Simulation summary

Q: What does HSE06 hybrid DFT give for F on O's site next to Ge on Ga's site in β-Ga2O3 [C2/m]?
A: The total spin moment for q = +2 is 0 μ_B and the total spin moment for q = 0 is 0 μ_B.